Computed values

## bare W(100), one impact of a neutral 25 eV He atom, incident along the normal, on a line that passes 1.41 Å from W at the top and 1.74 Å from W at the top, slab at 0 K, depths below the host's highest atom, negative above it
r2SCAN molecular dynamics results
remark: one trajectory, not a mean
total kinetic energy of the slab atoms after 0.4 fs: 0.00 eV
total kinetic energy of the slab atoms after 2.3 fs: 0.00 eV
total kinetic energy of the slab atoms after 4.1 fs: 0.00 eV
total kinetic energy of the slab atoms after 6 fs: 0.00 eV
total kinetic energy of the slab atoms after 8 fs: 0.00 eV
total kinetic energy of the slab atoms after 10.1 fs: 0.03 eV